Calculated properties

Formula & Case & Method & on-site force constant of Er along the softest direction [eV/Å²] & on-site IFC of Er (intermediate axis) [eV/Å²] & on-site IFC of Er (stiffest axis) [eV/Å²] \\
\hline
GaSb (gallium antimonide) & Er on the Ga site, neutral, Er relaxed off-center, resembling a vacancy-interstitial pair & r²SCAN & 5.4 & 8.0 & 8.0 \\